Simulation summary

Q: What does SevenNet-l3i5 (machine-learned potential) give for Sn2HfBa3O9 [Cmmm]?
A: The shear modulus (Hill average) is 92.71 GPa, the Young's modulus (Hill average) is 229.6 GPa, the Poisson's ratio (Hill average) is 0.238, the longitudinal speed of sound in a polycrystal is 6.076 km/s, the transverse speed of sound in a polycrystal is 3.563 km/s and the elastic Debye temperature is 479.7 K.